Simulation summary

Sb2SSeTe, sheet, +3% biaxial strain in its plane | PBE+D3(BJ) (remark: doubtful) | electron affinity χ 4.36 eV
ordered Ta$_{0.25}$Nb$_{0.75}$Co$_2$ [R3m] | PBEsol | average DOS within approximately ±0.4 eV of the Fermi level 1.535 states/eV per atom | spin polarisation near the Fermi level -8.23 % | largest on-site spin moment 0.356 μ_B